Formula; Space group; Theory; Result
rhombohedral Ag4Al2Mg; R-3m, #166; r2SCAN; "plasma frequency 6.67 eV; rms Fermi velocity 10.9 ×10⁵ m/s; resistivity times mean free path 12.8 ×10⁻¹⁶ Ω m²; lowest plasma frequency 5.93 eV; highest plasma frequency 7.01 eV; resistivity times mean free path along best axis 12.0 ×10⁻¹⁶ Ω m²"
LaMgIn; Imma; r2SCAN; "plasma frequency 3.41 eV; rms Fermi velocity 4.89 ×10⁵ m/s; resistivity times mean free path 22.3 ×10⁻¹⁶ Ω m²; lowest plasma frequency 2.67 eV; highest plasma frequency 3.75 eV; resistivity times mean free path along best axis 19.2 ×10⁻¹⁶ Ω m²"
tetragonal Ge2LaPdZn; I-4m2, #119; r2SCAN; "plasma frequency 4.17 eV; rms Fermi velocity 7.35 ×10⁵ m/s; resistivity times mean free path 21.3 ×10⁻¹⁶ Ω m²; lowest plasma frequency 3.69 eV; highest plasma frequency 4.38 eV; resistivity times mean free path along best axis 20.5 ×10⁻¹⁶ Ω m²"
monoclinic Nb2Pd6Ru; C2/m, #12; r2SCAN; "plasma frequency 3.34 eV; rms Fermi velocity 2.91 ×10⁵ m/s; resistivity times mean free path 14.2 ×10⁻¹⁶ Ω m²; lowest plasma frequency 3.08 eV; highest plasma frequency 3.55 eV; resistivity times mean free path along best axis 12.6 ×10⁻¹⁶ Ω m²"
orthorhombic CuYZn; Pnma, #62; r2SCAN; "plasma frequency 3.69 eV; rms Fermi velocity 4.04 ×10⁵ m/s; resistivity times mean free path 15.9 ×10⁻¹⁶ Ω m²; lowest plasma frequency 3.11 eV; highest plasma frequency 4.29 eV; resistivity times mean free path along best axis 12.2 ×10⁻¹⁶ Ω m²"
Sr3Zn3Al; C2/m; r2SCAN; "plasma frequency 2.95 eV; rms Fermi velocity 3.85 ×10⁵ m/s; resistivity times mean free path 23.9 ×10⁻¹⁶ Ω m²; lowest plasma frequency 1.78 eV; highest plasma frequency 3.74 eV; resistivity times mean free path along best axis 15.4 ×10⁻¹⁶ Ω m²"
TaW2Mo5; I4/mmm; r2SCAN; "plasma frequency 7.48 eV; rms Fermi velocity 8.83 ×10⁵ m/s; resistivity times mean free path 8.11 ×10⁻¹⁶ Ω m²"
orthorhombic IrSc2Zr; Pnma, #62; r2SCAN; "plasma frequency 2.16 eV; rms Fermi velocity 1.92 ×10⁵ m/s; resistivity times mean free path 21.9 ×10⁻¹⁶ Ω m²; lowest plasma frequency 1.76 eV; highest plasma frequency 2.78 eV; resistivity times mean free path along best axis 14.3 ×10⁻¹⁶ Ω m²"